Simulation summary

MoSn3S8 in #166 ((0001) biaxial strain, ε_∥ = +2.4%, ε_⊥ = 0) was studied in PET-MAD-S 1.6 (machine-learned potential), where its energy difference ΔE with respect to the unstrained lattice equals 7.247 meV atom⁻¹ and its average in-plane stress (tensile positive) equals 1.948 GPa. Within MACE-MPA-0 (machine-learned potential), Ta3AlC2 in P63/mmc (-1.5% uniaxial strain along [0001]) is found to have an energy difference ΔE with respect to the unstrained lattice of 2.954 meV atom⁻¹ and a uniaxial normal stress (compression negative) of -4.851 GPa. In7GaAs6Sb2 in Pm (+1.6% biaxial strain in the (100) plane, other dimensions held) was studied in PET-OMat-S (machine-learned potential), where its energy difference ΔE with respect to the unstrained lattice equals 5.161 meV atom⁻¹ and its average in-plane stress (tensile positive) equals 1.632 GPa. CdZnSSe in #156 (biaxially strained by -1.2% in the (0001) plane) was studied in PBE+D3(BJ), where its energy difference ΔE with respect to the unstrained lattice equals 2.330 meV atom⁻¹ and its average in-plane stress (tensile positive) equals -1.304 GPa. Within PET-OMat-S (machine-learned potential), fluorite-type lutetium dihydride (biaxially strained by -3% in the (001) plane) is found to have an energy difference ΔE with respect to the unstrained lattice of 8.607 meV atom⁻¹ and an average in-plane stress (tensile positive) of -4.622 GPa. Na2BiSbO6 in #146 (biaxially strained by -1% in the (0001) plane) was studied in PET-OMat-S (machine-learned potential), where its energy difference ΔE with respect to the unstrained lattice equals 2.069 meV atom⁻¹ and its average in-plane stress (tensile positive) equals -2.337 GPa. Within PET-OMat-S (machine-learned potential), trimolybdenum phosphide in #121 (biaxially strained by -3.6% in the (001) plane) is found to have an energy difference ΔE with respect to the unstrained lattice of 45.14 meV atom⁻¹ and an average in-plane stress (tensile positive) of -14.10 GPa. Within SevenNet-l3i5 (machine-learned potential), VMoC in P3m1 (+0.5% biaxial strain in the (11-20) plane) is found to have an energy difference ΔE with respect to the unstrained lattice of 0.614 meV atom⁻¹ and an average in-plane stress (tensile positive) of 1.613 GPa.